compound & symmetry & system & theory & remark & result \\
\hline
the reaction CH2CCH* → CH2CC* + H* on Al-terminated Ni2Al3(10-11) & - & - & harmonic transition-state theory on r²SCAN+rVV10//rev-vdW-DF2 & the same calculation in rev-vdW-DF2 missed its lab check on barriers & log₁₀ of the forward rate constant k$_{f}$ (s⁻¹) at 200 °C -2.3; log₁₀ of the forward rate constant k$_{f}$ (s⁻¹) at 300 °C 0.5; log₁₀ of the forward rate constant k$_{f}$ (s⁻¹) at 400 °C 2.4; lg(k$_{rev}$/s⁻¹) at 300 °C, site-normalised, unit coverages 3.7 \\
CoSi$_{2}$ & Fm-3m, No. 225 & freestanding 1.13 nm thick membrane with (110) surface orientation, made, 6 atomic layers, with 5 H atoms/nm² adsorbed in an ordered layer on the top face, 300 K, current along [001] & RPBE on rescaled r²SCAN geometries & not checked against measurements & ballistic conductance per unit width 5.52 G₀/nm; G$_{ballistic}$/A 0.374 ×10¹⁵ S/m²; ballistic conductance per unit area relative to bulk 0.476; σ/σ$_{bulk}$ (same constant τ) 0.197; fraction of the adsorbate-free film's ballistic conductance along the same lattice direction 1.02 \\